Calculated properties

With ωB97X-D3(BJ), we obtain for the transition state for the protolysis reaction MoBr4 + (CH3)2NNH2 → Mo(CH3N(CH3)NH)Br3 + HBr in the gas phase (along the triplet reaction coordinate) a Mo-Br distance (breaking bond) of 2.84 Å, a Mo-Br Mayer bond order (breaking bond) of 0.44, a H-N distance (breaking bond) of 1.72 Å, a H-N Mayer bond order (breaking bond) of 0.07, a Mo-N distance (forming bond) of 2.03 Å and a Mo-N Mayer bond order (forming bond) of 1.30.